DFT results

At the r2SCAN meta-GGA level, Y₃Mg₃Rh₂Au (#189) shows a small-sphere absorption in water over the 400–700 nm range of 18 μm²/μm³ and a small-sphere absorption in water over the 700–1350 nm range of 5.2 μm²/μm³.
According to r2SCAN with spin–orbit coupling, ScInTeO₆ (#163) has a spin splitting of the valence band of 0.00 meV, a valence-band spin-splitting constant of 0.00 eV Å, a conduction-band spin splitting Δc of 0.00 meV and a SOC-induced spin-splitting parameter α (conduction band) of 0.00 eV Å.
At the r2SCAN meta-GGA level, Ra₂Cu(PO₄)₂ (#12) shows an energy above the hull (EAH) of 0.0 meV per atom, a cohesive energy (E_coh) of 5.43 eV atom⁻¹, a crystal density of 5.30 g/cm3 and a formation energy with SOC of -2.631 eV atom⁻¹.
At the r2SCAN with spin–orbit coupling level, Sc₁₁Fe₄ (#225) shows a spin-only magnetisation of 0.08 T.
According to r2SCAN meta-GGA, CaPt3Al5 (Cmcm) has a bare Drude plasma energy of 4.52 eV, a lowest principal unscreened plasma frequency of 2.83 eV, a first (lowest) plasmon energy of 16.52 eV, a plasmonic figure of merit −ε′/ε″ at 633 nm of 0.92, a solar absorptivity of the opaque material of 35 % and a daylight transmittance of a 10 nm film of 39 %.
At the r2SCAN meta-GGA level, Ca6Mg5Ga (Immm) shows an average Bader volume per Ca atom of 17.7 Å³, an average Bader volume per Mg atom of 41.0 Å³ and an average Bader volume per Ga atom of 47.5 Å³.
At the r2SCAN meta-GGA level, Sr7Ru6O21 (R3) shows a Sr 4d PDOS at EF (states/eV/Sr atom) of 0.007, a Ru 4d PDOS at EF (states/eV/Ru atom) of 0.27 and an O 2p PDOS at EF (states/eV/O atom) of 0.041.
According to r2SCAN meta-GGA, La₂Co₂Sn₂C (#12) has an enthalpy of formation of -0.48 eV atom⁻¹.